First-principles data

Formula, Space group, Functional, Result
Sc3Zr, P-6m2, r²SCAN, net magnetic moment μ 0.4 μ_B/atom
RhRuO4, P2_1/c, r²SCAN, C11 395 GPa; C12 232 GPa; C13 196 GPa; C22 307 GPa; C23 209 GPa; C33 484 GPa
InCrSn2Cl8, P-1, r2SCAN+U+rVV10, m_e* 3.10 m_e
AgTeSe4, P2/c, r2SCAN+rVV10, Bader partial charge averaged over Ag sites 0.34 e; Bader partial charge averaged over Te sites 0.55 e; Bader partial charge averaged over Se sites -0.22 e
Rh4PtGa5, P4/mmm, r²SCAN, electron occupation of the 4p subshell per gallium atom 2.1; centroid of the occupied Ga 4p PDOS (E_F = 0) -4.95 eV
Au3Al, Pmmn, r²SCAN, orbital-resolved DOS at E_F for Au 5d (eV⁻¹ per Au atom) 0.089; orbital-resolved DOS at E_F for Al 3p (eV⁻¹ per Al atom) 0.37
Na14Cd2O9, P-3, r²SCAN, C11 97.4 GPa; C12 33.8 GPa; C13 38.3 GPa; C33 87.4 GPa; C44 30.9 GPa; C14 -0.2 GPa
BaMnSe2, P2_1/c, r2SCAN+rVV10 shifted to the HSE06 gap, refractive index extrapolated to infinite wavelength 2.32; clamped-ion dielectric permittivity ε(∞) 5.40; real refractive index (589 nm) 2.46; birefringence Δn at long wavelengths 0.075; birefringence value (Δn) at λ = 589 nm 0.088; Abbe number 12
SrSc4Si5O17, P2_1/m, r²SCAN, "electron DOS mass m_de 4.6 m_e; effective conduction band density of states (300 K) 2.5e+20 per cm³; splitting between the lowest and second-lowest conduction bands 0.00 eV; hole effective mass m_h* 8.7 m_e; m*_DOS,h 9.5 m_e; effective valence band density of states (300 K) 7.3e+20 per cm³"
AgV3O8, P2_1/m, r²SCAN, band gap pressure coefficient -162 meV/GPa; calculated band gap volume deformation potential 7.35 eV; calculated volume deformation potential of the minimum direct band gap 7.73 eV; bulk modulus under hydrostatic loading 45.5 GPa
Cd2Ti3O8, C2/m, r2SCAN shifted to the HSE06 gap, direct absorption edge (α = 1 μm⁻¹) 4.41 eV; calculated onset–gap separation (E_onset − E_gap) 0.29 eV; direct absorption edge (α = 10 μm⁻¹) 4.75 eV; optical absorption coefficient for vertical transitions at a wavelength of 589 nm 0.00 per μm; ideal solar cell efficiency for a 0.5 μm thick absorber with direct absorption only 0.0 %
Ti4CuGa, Cmmm, r²SCAN, volume-normalised absorption cross-section of a small spherical particle in water over 400–700 nm 14 μm²/μm³; volume-normalised absorption cross-section of a small spherical particle in water over 700–1350 nm 3.9 μm²/μm³
RbPb2CeBr8, P2/m, r2SCAN+U, volume per atom 39 Å³/atom
LaPt2Au3, P6/mmm, r²SCAN, bare intraband plasma frequency ħω_p 3.68 eV; minimum Drude plasma frequency over polarization directions 3.15 eV; lowest plasmon excitation energy 23.66 eV; negative of the ratio of the real to the imaginary part of the permittivity at 633 nm 0.26; solar energy absorption of an opaque layer 35 %; visible light transmittance of a 10 nm film 25 %
CaICl, C2/m, HSE, "calculated lowest direct bandgap 5.27 eV; calculated band gap in the presence of spin-orbit coupling 4.99 eV; calculated direct gap E_g,dir with spin-orbit coupling included 5.11 eV"
Na3Mn2TiSe6, C2/m, HSE, calculated electronic band gap 0.0 eV